Mo (molybdenum) in Im3̄m, Cu-P complex formed by replacing two Mo atoms with one Cu and one P, 108-site cell, d_pair = 3.29 Å, site-to-site distance 3.15 Å, 4 host neighbors in common by PBEsol on rescaled r2SCAN geometries (remark: the same calculation in r2SCAN missed its lab check on indium's pairs in Cu and Ag) → binding energy (positive for attraction) 0.157 eV
elemental ruthenium in P63/mmc, defect pair of titanium and off-center fluorine, each replacing one ruthenium atom,, supercell size: 96 sites by RPBE on rescaled r2SCAN geometries (remark: the same calculation in r2SCAN missed its lab check on indium's pairs in Cu and Ag; may include binding to the vacancy beside F; the interaction reaches far, so further shells and periodic images may matter) → E_bind for the most energetically favourable geometry found (positive if bound) 0.907 eV